Computed values

crystal, symmetry, system, functional, remark, result
Ti3Ni2Cu, P-3m1, -, MACE-MPA-0 (machine-learned potential), without LO-TO splitting, highest Γ-point phonon frequency 234 cm^-1
BaSrCdLaTe4, Imma, Imma order with 100% unlike pairs, SevenNet-0 (machine-learned potential), -, E_f -1.41 eV per atom